Task: estimate the DD-r2SCANH result for CaCr$_{2}$HfO$_{6}$ (space group No. 146).
Answer: computed largest E$_{g}$ near the Fermi energy 4.708 eV, computed energy gap between occupied and unoccupied states 4.708 eV and highest spin magnetic moment among all atomic sites 2.576 Bohr magnetons

Task: estimate the HSE06 result for Zr-site Nb (site 1 of 3) in Zr$_{5}$TiN$_{6}$ (space group No. 12) (1 out of 15) (remark: doubtful: it includes the strain energy of another functional's geometry).
Answer: energy of substitution 1.4 eV

Q: What does r2SCAN give for the (001) surface plane of Y$_{2}$Ta$_{2}$C$_{3}$ (space group No. 12) (5.4 Å thick film)?
A: The E$_{vac}$ − E$_{F}$ is 3.9 eV.

Task: estimate the PET-OMat-S (machine-learned potential) result for Ga3PAs2 (space group Pm).
Answer: formation enthalpy -0.4 eV atom⁻¹